{"formula": "R-3c ScBO3(10-11) on R-3c Al2O3(01-12)", "xc": "r²SCAN+rVV10", "work of separation [J/m²]": 1.60, "shortest distance across [Å]": 1.87, "interface dipole [eV]": -0.263}
{"formula": "Pm-3m YAg(100) on Im-3m W(100), fit 4", "xc": "r²SCAN+rVV10", "work of separation [J/m²]": 3.71, "shortest distance across [Å]": 2.90, "contact potential [eV]": -0.808}
{"formula": "HfTe2(0001) (P-3m1)/Mo(111) (Im-3m)", "xc": "r²SCAN+rVV10", "work of separation [J/m²]": 1.51, "shortest distance across [Å]": 2.60, "contact potential [eV]": 0.785}
{"formula": "ScSe(100) (Fm-3m)/WC(10-10) (P-6m2)", "xc": "r²SCAN+rVV10", "work of separation [J/m²]": 2.64, "shortest distance across [Å]": 2.13, "contact potential [eV]": -2.41}
{"formula": "Cmcm Y3Ge4(001) on Pnma CaTiO3(001)", "xc": "r²SCAN+rVV10", "remark": "this method failed a lab check: work of separation", "work of separation [J/m²]": 1.32}
{"formula": "SmSF(001) (P4/nmm)/LaSF(101) (P4/nmm), lattice match 3", "xc": "r²SCAN+rVV10", "work of separation [J/m²]": 1.54, "shortest distance across [Å]": 2.43, "interface dipole [eV]": 0.138}
{"formula": "ScB2(10-11) (P6/mmm)/SrTiO3(110) (Pm-3m)", "xc": "r²SCAN+rVV10", "remark": "this method failed a lab check: work of separation", "work of separation [J/m²]": 1.76}
{"formula": "LaRh2(111) (Fd-3m)/Zr2Si(001) (I4/mcm), lattice match 2", "xc": "r²SCAN+rVV10", "work of separation [J/m²]": 3.43, "shortest distance across [Å]": 2.33, "contact potential [eV]": -1.82}
{"formula": "SrSn(010) (Cmcm)/Cu(110) (Fm-3m), lattice match 2", "xc": "r²SCAN+rVV10", "work of separation [J/m²]": 1.53, "shortest distance across [Å]": 2.79, "contact potential [eV]": -2.49}
{"formula": "In(101) (I4/mmm)/CrN(100) (Fm-3m)", "xc": "r²SCAN+rVV10", "remark": "this method failed a lab check: work of separation", "work of separation [J/m²]": 1.19}
{"formula": "Pt(111) (Fm-3m)/ZnTe(110) (F-43m), lattice match 2", "xc": "r²SCAN+rVV10", "remark": "this method failed a lab check: work of separation", "work of separation [J/m²]": 1.84}
{"formula": "BaMg2As2(0001) (P-3m1)/LaBr3(10-10) (P6_3/m)", "xc": "r²SCAN+rVV10", "work of separation [J/m²]": 0.330, "shortest distance across [Å]": 2.77, "interface dipole [eV]": -0.386}
{"formula": "I4/mmm NbGa3(001) on P6/mmm LaGa2(10-12)", "xc": "r²SCAN+rVV10", "work of separation [J/m²]": 2.02, "shortest distance across [Å]": 2.54, "contact potential [eV]": 0.279}
{"formula": "NbB2(10-11) (P6/mmm)/Cu(111) (Fm-3m), lattice match 2", "xc": "r²SCAN+rVV10", "work of separation [J/m²]": 3.24, "shortest distance across [Å]": 2.11, "contact potential [eV]": -0.534}
{"formula": "rock salt-structured NaCl(001) with a Cd(0001) overlayer", "xc": "r²SCAN+rVV10", "remark": "this method failed a lab check: a work of adhesion's change between two substrates", "work of separation [J/m²]": 0.270, "work of adhesion (at most twice the metal's surface energy) [J/m²]": 0.267, "contact angle [degrees]": 115}
{"formula": "R3m MoS2(0001) on I-42d CuGaSe2(101)", "xc": "r²SCAN+rVV10", "work of separation [J/m²]": 0.252, "shortest distance across [Å]": 2.27, "interface dipole [eV]": -0.289}